Calculated properties

With DFT-HSE06, we obtain for ordered Zn₁.₅Hg₀.₅GeTe₄ (C2, #5) (remark: doubtful: it includes the strain energy of another functional's geometry) an energy of mixing from Hg2GeTe4 and Zn2GeTe4 in the I-4 structure of -0.764 meV/atom.